Computed values

| Crystal | Space group | Case | Functional | Remark | Result |
|---|---|---|---|---|---|
| vacancy-compensated Gd-doped HfO2 in the antipolar Pbca structure, 6.25% Gd on cation sites, 1.56% V_O on O sites | - | film constrained in plane to the (001) net of the polar phase, biaxially strained by +2%, own lowest-energy orientation, alloy modeled by one Hf30Gd2O63 SQS | r2SCAN | not checked against measurements | relative energy (polar Pca2_1 film = 0) -18.9 meV per formula unit |
| Nb | Im-3m | interstitial F, most stable site, F next to 6 Nb, F taken from HF with release of H2 | PBEsol on rescaled r2SCAN geometries | not checked against measurements | energy of solution ΔE_sol (ZPE not included) 1.08 eV; ΔE_sol (with r2SCAN ZPE correction) 1.02 eV |
| V/V(110), single adatom at a close-packed step | - | - | PBEsol | the same calculation in r2SCAN+rVV10 missed its lab check on metal adatoms; functionals disagree on its spin | E_ads at the step foot (vs. free atom, negative = bound) -5.718 eV |
| thermal ALD of Ru on Ru(0001) from Ru(CH2CHCH2)2(cod), then NH3 | - | doses: 10 Pa for 2 s then 100 Pa for 10 s, with 5 s purges, cod: 1,5-cyclooctadiene | a mean-field microkinetic model on rev-vdW-DF2 (worse than guessing on published processes) | this model missed its lab check; the model has no sink for the precursor's carbon, so any that stays limits growth; self-limited growth, with solid C favoured | net number of Ru atoms deposited per unit area per cycle at 400 °C 0.34 atoms/nm² |
| HfZrO4 | Pc | N–N defect pair (NO–NO), polar orthorhombic phase, Hf and Zr in alternate (001) planes, charge +1, spin 1/2, on the O site with 1 Hf and 2 Zr at a mean 2.11 Å and the O site with 1 Hf and 2 Zr at a mean 2.11 Å, about C1 symmetry, nucleus: Zr with 5 O at 2.05 to 2.22 Å and 2 N at 2.06 to 2.20 Å, 2.06 Å from the atom with the most spin | PBEsol on HSE06 geometries | - | CQ(⁹¹Zr) 53.0 MHz; spin-up minus spin-down electron count in the atom's Voronoi cell 0.007 electrons |
| the first intermediate in the aqueous cleavage of the Hf-O bond of Hf(OH)3-OHf(OH)3 (a cluster model of HfO2) by H3PO4 | - | no further explicit waters, etchant at 1 mol/L, a path on which the metal first binds the new group; at this point: with the bond whole and a new group other than water on the metal | ωB97M-V/SMD//B3LYP-D4 | - | Hf–O(leaving group) Wiberg bond index 0.87; q_IAO(central Hf) 1.84 e; IAO partial charge of the leaving oxygen atom -0.84 e |
| fluorite CaF2 | - | La–La defect pair (LaCa–LaCa), minimum-energy configuration at every charge state | HSE06 | not checked against measurements | relaxation volume in charge state +1 with the Fermi level at the valence band maximum 21.0 Å3; relaxation volume at charge +1, Fermi level at the bottom of the conduction band 33.2 Å3 |
| vacancy-compensated La-doped Pca2₁ Hf0.75Zr0.25O2, La on 12.5% of cation sites and vacancies on 3.12% of O sites | - | zero stress, single Hf21Zr7La4O62 SQS cell, homogeneous polarization switching with polar and spacer layers interchanged | HSE06 on r2SCAN+rVV10 geometries | the band's highest image may be no saddle | calculated band gap Eg (at the transition state) 4.89 eV |
| hydroxylated monoclinic HfO2(001), with 7.6 bridging OH per nm², then modified (OH replaced by Br: 0.9 per nm²) | - | recoil ejection of Br from the surface, 1.06 nm² slab at 0 K, outermost Br launched along the outward normal, 1 bond to substrate Hf | r2SCAN+rVV10 on r2SCAN geometries | not checked against measurements | energy cost of removing a neutral bromine atom with all atomic positions fixed 5.34 eV |
| Ga-Zn-O in the amorphous phase (Ga:Zn at. ratio 2:1) | - | Zn atom (bonded to 4 O; 3.74 Å from the defect) at interstitial H (charge +1; as a hydroxyl; nearest metals Ga at 2.4 Å, Zn at 2.5 Å, Ga at 2.6 Å, Ga at 3.0 Å and Ga at 3.1 Å) | r2SCAN | such values missed their lab check; a learned potential made the glass; the sign means little, as η is near 1 | ⁶⁷Zn quadrupole coupling C_Q (eQV_zz/h) 10.8 MHz; asymmetry parameter of the nuclear quadrupole interaction 0.94 |
| BN | F-43m | interstitial Al, charge +1, no free-carrier scattering | PBEsol (partly with r2SCAN force constants) + T-matrix and Boltzmann transport | the same calculation in r2SCAN missed its lab check on dopants that give free carriers; the defect's scattering is probably a little low; rough, as it's largely extrapolated to long waves; from a small supercell, whose images affect the defect strongly | κ_lat(300 K) at a defect concentration of 1×10²¹ cm⁻³ 59.6 W m⁻¹ K⁻¹ |
| P on In's site near the interface of Al2O3 on In-terminated InP(001) | - | 0.9 Å into the InP from interface 1, the upper cation-terminated (001) face of InP against Al2O3, at a site bonded to 2 O + 2 P | HSE06 | one site in one model; includes a wider rearrangement of the stack; a charge may be bound only by the small cell; this method missed its lab check | effective electron correlation energy, U_eff, of the defect in charge state +1 -0.62 eV |